crystal  space group  system  functional  remark  bulk modulus [GPa]
VS<sub>2</sub>H  R3m, no. 160  in the unit cell of NbS<sub>2</sub>H  DFT-LDA  -  26
La<sub>6</sub>InSn<sub>2</sub>  P-62m, no. 189  -  PET-OMat-S (machine-learned potential)  -  38
Zr<sub>5</sub>Si<sub>2</sub>C<sub>3</sub>  R-3m, no. 166  in the unit cell of Zr<sub>5</sub>Ga<sub>2</sub>C<sub>3</sub>  r2SCAN meta-GGA  -  137
Ag2TeI6  R-3  -  HSE06+D3  -  11
Cu2SnS3  Immm  -  DFT (PBEsol)  -  98
barium aluminum niobate  Fm-3m, no. 225  -  DFT (PBEsol)  -  174
Co<sub>4</sub>Ni<sub>3</sub>Ag  P-4m2, no. 115  -  EAM (force field)  -  146
Sr<sub>7</sub>Bi<sub>3</sub>O<sub>2</sub>  I4/mmm, no. 139  -  MACE-MPA-0 (machine-learned potential)  -  36
NiCu7  I4/mmm  -  SG4  -  173
Au6NiBi  P4/mmm  -  HSE03  -  121
Ru<sub>3</sub>Co<sub>2</sub>Al<sub>5</sub>  R-3m, no. 166  -  PET-OMat-S (machine-learned potential)  -  186
Ag2CdSiS2Se2  C2  -  PET-MAD-S 1.6 (machine-learned potential)  -  52
CoRh<sub>4</sub>  I4/m, no. 87  in the unit cell of IrRh<sub>4</sub>  r2SCAN meta-GGA  -  192
NbLi<sub>7</sub>  Fm-3m, no. 225  -  PET-OMat-S (machine-learned potential)  doubtful: the cell is unstable against strain in DFT  23
Cu<sub>7</sub>Ag  Fm-3m, no. 225  -  LDA+SOC  -  179
Mg<sub>7</sub>Tl  P-6m2, no. 187  -  MACE-MPA-0 (machine-learned potential)  -  35